Calculated properties

| Formula | Symmetry | Case | Method | Computed band-gap energy [eV] |
|---|---|---|---|---|
| Ti2Co2SiGe | #6 | Pm-ordered, unlike-pair fraction 42% | DFT-HSE06 | 0.00 |